Simulation summary

compound & symmetry & functional & magnetization M [Bohr magnetons per atom] \\
\hline
HfMoO4 & Cmmm & HSE06 hybrid DFT & 0.33 \\